Simulation summary

Calculations on IrBiS in P213 with evGW0@PBEsol yield a calculated VBM–CBM gap of 1.4 eV.
Calculations on cubic CdO2 in No. 205 with WC yield a bulk modulus K of 126 GPa.
Calculations on CoNi2Cu(100) in No. 139 (3.5 Å thick film) with LDA yield a γ_surf of 2.9 J m-2.
Calculations on the neutral titanium vacancy (V_Ti) (site 3 of 3) in TiCu2Al in No. 99 (48-atom supercell, elemental reference states) with r2SCAN yield a formation energy E_f of 3.2 eV.
With r2SCAN+SOC, we obtain for Sr5Ga2(001) in No. 15 (12.1 Å thick film) a DOS within ~0.2 eV of EF of 1.089 states/eV per atom.
Calculations on Ca4Ir4SO13 in No. 5 (distant dopant pair) with MACE-MPA-0 (machine-learned potential) yield a pair interaction energy E_int (negative values indicate attraction) of 0.256 eV.
With WC, we obtain for neutral antisite silicon on the aluminum sublattice (Si_Al) in LaAl2Si2 in No. 139 (periodic cell with 45 atoms) a DOS within ~0.4 eV of EF of 0.536 states/eV per atom.
With BEEF-vdW, we obtain for the (010) surface of SrSn2Te3 in Immm (9.6 Å film) an electron affinity (EA) of 3.6 eV.
With HISS, we obtain for a 2D sheet of TeAsCl a calculated largest energy gap near the Fermi level of 2.780 eV and a calculated energy gap between occupied and unoccupied states of 2.780 eV.
Calculations on Rh2Al2Ge in No. 164 with HISS yield a DOS within ~0.4 eV of EF of 0.306 states/eV per atom.
With r2SCAN, we obtain for a silicon dopant on an aluminum site (Si_Al) in Hf3AlN in No. 63 (sublattice concentration 1/6) a lattice constant a of 3.311 angstrom, a unit-cell parameter b of 11.32 angstrom, a lattice parameter c of 8.788 angstrom, an average of the 8 shortest interatomic distances from the doping site of 2.805 angstrom and a relative change in mean atomic volume of -0.924 %.
Calculations on As substituting for Te (next to 2 Mn and 1 Ti) in a sheet of Ti2MnTe6 (1 in 18) with HSE06 yield a work function of 5.1 eV.
Calculations on a scandium dopant on a tantalum site (Sc_Ta) in TiAl3-type TaPd3 (11.1% Sc-doped) with r2SCAN yield a lattice constant a of 3.905 angstrom, a lattice parameter c of 7.996 angstrom, an average of the 12 shortest interatomic distances from the doping site of 2.820 angstrom and a relative change in mean atomic volume of 0.417 %.
Calculations on Ca2ScPd4Ge3 in No. 115 with HSEsol yield a bulk modulus K of 99 GPa.
With HSE06, we obtain for a tin dopant on a germanium site (Sn_Ge) in KGeH3 in No. 6 (sublattice concentration 1/6) a lattice constant a of 7.450 angstrom, a unit-cell parameter b of 4.784 angstrom, a lattice parameter c of 5.443 angstrom, an average of the 3 shortest interatomic distances from the doping site of 1.790 angstrom and a relative change in mean atomic volume of 2.561 %.
Calculations on TiNb4(100) in No. 12 (20.2 Å thick film) with WC yield a calculated VBM–CBM gap of 0.0 eV.
With HISS+SOC, we obtain for Th2N2S(11-20) in No. 164 (12.0 Å thick film) a calculated minimum direct band gap of 2.683 eV.
With HSE06, we obtain for Cd3Zn2S2Se3 in No. 160 a calculated minimum direct band gap of 1.594 eV.
With PBEsol, we obtain for a bismuth dopant on a niobium site (Bi_Nb) in Nb3Te4 in No. 176 (sublattice concentration 1/12) a substitution energy E_sub of 2.5 eV.
With TASK, we obtain for BaCrS2(100) in No. 129 (11.4 Å thick film) a DOS within ~0.2 eV of EF of 0.255 states/eV per atom, a spin polarization near EF of 100 % and a largest on-site spin moment of 3.999 Bohr magnetons.
Calculations on Ba4CoTaO8 in Cmmm with PBE0 yield a calculated energy gap between occupied and unoccupied states of 3.570 eV and a largest on-site spin moment of 3.118 Bohr magnetons.
Calculations on Ge substituting for Si in V5RuSi2 in P-4m2 (1 in 8) with MS1 yield a DOS within ~0.4 eV of EF of 0.560 states/eV per atom.
Calculations on a bismuth dopant on a palladium site (Bi_Pd) in C11b Ti2Pd (sublattice concentration 1/9) with PBEsol (remark: doubtful) yield a substitution energy E_sub of 1.7 eV.
Calculations on a lead dopant on a barium site (Pb_Ba) in Ba2Sc2O5 in No. 55 (sublattice concentration 1/8) with HSE06 yield a calculated largest energy gap near the Fermi level of 3.938 eV and a calculated energy gap between occupied and unoccupied states of 3.938 eV.